Computed values

## BaIn6AlGa (P4mm)
DFT-HSE06 results
remark: doubtful: the cell and its end members may not have kept one structure
mixing enthalpy with respect to P4/mmm BaIn$_6$Ga$_2$ and P4/mmm BaIn$_6$Al$_2$: 0.525 meV/atom